| crystal | system | theory | remark | ⁶⁷Zn NQCC (C_Q) [MHz] |
|---|---|---|---|---|
| a-InGaZnO4 (low density, 5.24 g/cc) | Zn atom (bonded to 3 O; 3.71 Å from the defect) at an O vacancy (charge +2; the missing O was bonded to 1 In and 2 Ga; nearest metals Ga at 1.9 Å, Ga at 2.2 Å, In at 2.7 Å, Ga at 3.2 Å and Zn at 3.5 Å) | HSE06 on r2SCAN geometries | such values missed their lab check; a learned potential made the glass | 53.3 |